formula  space group  functional  volume [Å³ per atom]
Zr3Pd4Sb2As2  I-42m  DFT (r2SCAN)  21.6